1. Ru5Pt in P-62m: r2SCAN meta-GGA reflectance trough wavelength 490 nm, reflectivity at the dip wavelength 70 %
2. La2RhCuAs2O2 in P-4m2: r2SCAN meta-GGA reflectance trough wavelength 730 nm, reflectivity at the dip wavelength 21 %